Computed values

Task: estimate the r2SCAN result for Sc2MgRh5Si2 (P4/mbm, no. 127).
Answer: formation energy from the elements -0.98 eV atom⁻¹

Task: estimate the r2SCAN result for Li2MgZnCl6 (R3).
Answer: formation energy from the elements -1.85 eV atom⁻¹

Task: estimate the r2SCAN result for Sc2O2Te (I4/mmm, no. 139).
Answer: formation energy from the elements -3.00 eV atom⁻¹

Task: estimate the r2SCAN result for Ni7Ir3 (C2/m).
Answer: formation energy from the elements 0.04 eV atom⁻¹

Q: What does r2SCAN give for FePd6Cu3 (P21/m, no. 11)?
A: The formation energy from the elements is -0.11 eV atom⁻¹.

Task: estimate the r2SCAN result for Fe4P6ON12 (I-43m, no. 217).
Answer: formation energy from the elements -0.54 eV atom⁻¹

Task: estimate the r2SCAN+rVV10 result for C13H9NO2 (P21, no. 4).
Answer: formation energy from the elements -0.15 eV atom⁻¹

Q: What does r2SCAN give for ZnNpF6·3H2O (C2/c)?
A: The formation energy from the elements is -2.20 eV atom⁻¹.

Task: estimate the r2SCAN result for HoNiB4 (I4/mmm).
Answer: formation energy from the elements -0.65 eV atom⁻¹

Q: What does r2SCAN+U+rVV10 give for V3SIBr6 (Cm, no. 8)?
A: The formation energy from the elements is -0.95 eV atom⁻¹.

Task: estimate the r2SCAN result for W2Co21B6 (Fm-3m, no. 225).
Answer: formation energy from the elements -0.13 eV atom⁻¹

Task: estimate the r2SCAN result for K3In3RuO8 (R-3m).
Answer: formation energy from the elements -1.68 eV atom⁻¹

Task: estimate the r2SCAN result for ScMg2In (Cmcm).
Answer: formation energy from the elements -0.29 eV atom⁻¹

Task: estimate the r2SCAN+rVV10 result for CsKPtBi2 (Pmma).
Answer: formation energy from the elements -0.45 eV atom⁻¹

Q: What does r2SCAN give for PdAuZn2 (Pmma)?
A: The formation energy from the elements is -0.40 eV atom⁻¹.

Task: estimate the r2SCAN+rVV10 result for PtV2Se7 (C2/m, no. 12).
Answer: formation energy from the elements -0.57 eV atom⁻¹